{"compound": "NaAg2NiF6", "space_group": "P21/c", "method": "r2SCAN+U", "volume [Å^3/atom]": 12.7}
{"compound": "Cr4SnSe8", "space_group": "R-3m", "method": "DFT-r2SCAN", "remark": "metallic, and in good metals electrons carry most of the heat", "Pugh's ratio B/G": 1.66, "v_l [km s⁻¹]": 3.79, "transverse sound velocity [km s⁻¹]": 2.19, "Debye-averaged speed of sound [km s⁻¹]": 2.43, "θ_D [K]": 254, "theoretical minimum κ_L [W/(m K)]": 0.56}
{"compound": "La2WTe6O18", "space_group": "P3c1", "method": "r2SCAN+rVV10", "Pugh's ratio B/G": 1.81, "v_l [km s⁻¹]": 4.06, "transverse sound velocity [km s⁻¹]": 2.29, "Debye-averaged speed of sound [km s⁻¹]": 2.54, "θ_D [K]": 308, "theoretical minimum κ_L [W/(m K)]": 0.79}
{"compound": "CsAg2IBr2", "space_group": "P21/m", "method": "r2SCAN+rVV10 shifted to the HSE06 gap", "real part of the refractive index for E ∥ b at 589 nm": 2.01, "589 nm refractive index for polarization 38° off the c-axis": 2.02, "index of refraction at 589 nm along a principal axis tilted 20° from a": 2.09}